First-principles data

Within GGA-PBE, IrWO5 in Amm2 is found to have a density of states N(E) averaged over approximately E<sub>F</sub> ± 0.2 eV of 0.244 states/eV per atom.

The (11-20) surface plane of GeSiC in P3m1 (8.3 Å film) was studied in GGA-PBEsol, where its density of states N(E) averaged over approximately E<sub>F</sub> ± 0.2 eV equals 0.262 states/eV per atom.

Within DFT-LDA, the (001) surface plane of cubic Mo<sub>4</sub>GaS<sub>8</sub> (9.7 Å film) is found to have a density of states N(E) averaged over approximately E<sub>F</sub> ± 0.2 eV of 0.461 states/eV per atom and a largest atomic spin magnetic moment of 0.000 μ_B.

Within r2SCAN+rVV10, the (001) surface of NiAl5 in P2/m (12.9 Å film) (remark: doubtful: the cells may differ in a second way, such as a distortion that only some of them made, so their differences needn't come from the stated change) is found to have a density of states N(E) averaged over approximately E<sub>F</sub> ± 0.2 eV of 0.443 states/eV per atom.

The (110) surface plane of Mn<sub>2</sub>CdSi in P4/mmm (3.9 Å film) was studied in RPBE, where its density of states N(E) averaged over approximately E<sub>F</sub> ± 0.2 eV equals 0.723 states/eV per atom, its spin polarization P close to the Fermi level equals -35.17 % and its largest atomic spin magnetic moment equals 3.215 μ_B.

The (10-10) surface plane of TiMoN<sub>2</sub> in P-3m1 (9.9 Å film) was studied in GGA-PBEsol, where its density of states N(E) averaged over approximately E<sub>F</sub> ± 0.2 eV equals 0.441 states/eV per atom.

The (100) surface plane of NbTiO<sub>4</sub> in I-4m2 (5.9 Å film) was studied in r²SCAN, where its density of states N(E) averaged over approximately E<sub>F</sub> ± 0.2 eV equals 0.284 states/eV per atom, its spin polarization P close to the Fermi level equals 36.00 % and its largest atomic spin magnetic moment equals 0.126 μ_B.

Within GGA-PBE, the (11-20) surface plane of PtCuAl<sub>4</sub> in R-3m (6.2 Å film) is found to have a density of states N(E) averaged over approximately E<sub>F</sub> ± 0.2 eV of 0.418 states/eV per atom.

The (100) surface of Ti3TaNi2Al6 in P2/m (13.5 Å film) was studied in GGA-PBE, where its density of states N(E) averaged over approximately E<sub>F</sub> ± 0.2 eV equals 0.775 states/eV per atom.

The (010) surface of PtNiSi2 in Pmc21 (17.6 Å film) was studied in optB88-vdW, where its density of states N(E) averaged over approximately E<sub>F</sub> ± 0.2 eV equals 0.436 states/eV per atom.

Within GGA-PBE, the (0001) surface plane of hcp Co in P6<sub>3</sub>/mmc (10.1 Å film) is found to have a density of states N(E) averaged over approximately E<sub>F</sub> ± 0.2 eV of 0.992 states/eV per atom, a spin polarization P close to the Fermi level of -69.25 % and a largest atomic spin magnetic moment of 1.750 μ_B.

Within r2SCAN+rVV10, Au<sub>2</sub>Ag in P-3m1 is found to have a density of states N(E) averaged over approximately E<sub>F</sub> ± 0.2 eV of 0.259 states/eV per atom and an avg. Fermi velocity v<sub>F</sub> of 13.63 10⁵ m/s.